First-principles data

## GaBiSn<sub>2</sub>Se<sub>2</sub>S<sub>3</sub> (space group Cm, no. 8)
GGA-PBEsol results
density: 5.575 g/cm³
mean distance to the nearest neighbour: 2.504 Å
lattice constant a: 12.52 Å
lattice constant b: 5.727 Å
lattice constant c: 8.933 Å
β of the conventional cell: 134.2 °